First-principles data

RhPdCuAl in F-43m, at 6 GPa by SOGGA (remark: without LO-TO splitting) -> maximum zone-center phonon frequency (no LO-TO splitting) 317 1/cm
TiMoCN in I-4m2, at the lattice parameters of TiNbCN by HSE03 -> calculated band gap 0.0 eV
Al2NP in Cm, [100] axis strained by -3%, remaining dimensions unchanged by DFT-r2SCAN -> E(ε) − E(0) 11.64 meV/atom, uniaxial stress (+ tensile, − compressive) -8.485 GPa
Sn2S2SeTe in P3m1, -0.5% uniaxial strain along [1-100] by LDA (VWN) -> electronic density of states near the Fermi level (within about 0.2 eV) 0.234 states/eV per atom
Al3BN2Sb2 in P3m1 by DFT-r2SCAN -> ρ 4.521 g cm⁻³, average nearest-neighbor distance 1.963 angstrom, unit-cell edge length a 3.232 angstrom, unit-cell edge length c 14.75 angstrom, average first-shell bond length around the Sb site 2.719 angstrom
BaSc2ZnSe5 in I4/mcm by DFT-r2SCAN -> calculated minimum direct energy gap 0.312 eV
YFeB in P4/nmm by DFT-PBEsol (remark: doubtful: it relaxed to a cell whose proportions differ from the given one's by over 8%) -> atomic volume 16 Å³ per atom
Ga5P3As2 in Cm by DFT-PBEsol -> longitudinal acoustic velocity (polycrystalline average) 5.553 km s⁻¹, aggregate shear-wave velocity VS 3.242 km s⁻¹, Debye temperature from elastic constants 387.6 K
AlB2As3 in I-4m2, at 7.5 GPa by DFT-HSE06 -> calculated minimum direct energy gap 1.366 eV
V2CPb in P63/mmc by HISS -> atomic volume 14 Å³ per atom
TaGaF6 in Fm-3m by DFT-HSE06 -> calculated minimum direct energy gap 5.707 eV, mh* (harmonic average over directions) 1.086 m₀
CdCuOS in P4/nmm, ε_biax = +0.75% in the (100) plane by DFT-HSE06 -> calculated band gap 0.0 eV
BaCaAg4Sn4 in Cmmm by DFT-r2SCAN -> enthalpy of formation -0.4 eV per atom
Sr2PN in Cm by PET-OMAD-S (machine-learned potential) -> frequency of the highest optical mode at Γ in the computed cell 891.8 1/cm
Y2HfIn3 in P4/mmm by r2SCAN+SOC -> electronic density of states near the Fermi level (within about 0.2 eV) 0.811 states/eV per atom
Sn2Pt2S6TeSe in Cm by BEEF-vdW -> atomic volume 25 Å³ per atom
Cr3Al in Pm-3n by DFT-r2SCAN -> atomic volume 12 Å³ per atom
Ba4ZnCd in Cmmm, biaxially strained by -4.5% in the (001) plane, cell otherwise fixed by PET-OMat-S (machine-learned potential) -> E(ε) − E(0) 20.70 meV/atom, mean biaxial stress (tension positive) -1.778 GPa
PbGeO4 in P21/c by DFT-r2SCAN -> atomic volume 11 Å³ per atom
GeSi2 in I41/amd by PET-OMat-S (machine-learned potential) -> average κL at 300 K 62.86 W/m·K, κph(300 K) perpendicular to the c axis 73.86 W/m·K, lattice thermal conductivity parallel to c (300 K) 40.86 W/m·K, orientation-averaged phonon thermal conductivity at 300 K for isotopically pure material 72.52 W/m·K
Sc5Nb2O12 in C2/m, ε_biax = -0.5% in the (100) plane by DFT-r2SCAN -> min. optical phonon freq. at Γ (imag. as negative) 101.0 1/cm
MgCN2 in P63/mmc, at 1.5 GPa by DFT (LDA) -> calculated band gap 3.4 eV
Ba3Mg3AsN2H3 in R3 by HISS -> elastic stiffness constant C33 49.12 GPa, elastic stiffness constant C44 36.87 GPa, Poisson's ratio (Voigt–Reuss–Hill average) 0.236, longitudinal acoustic velocity (polycrystalline average) 4.382 km s⁻¹, aggregate shear-wave velocity VS 2.575 km s⁻¹, Debye temperature from elastic constants 319.9 K
cubic iron disulfide, at 5 GPa by PBEsol+DMFT -> largest persistent d-electron local moment in the paramagnet 0.000 μB, largest instantaneous d-electron local moment 1.427 μB